Simulation summary

formula  space group  method  ρλ product along the least favorable axis [×10⁻¹⁶ Ω m²]
orthorhombic Y₂PdSn₄  Amm2  r²SCAN  46.8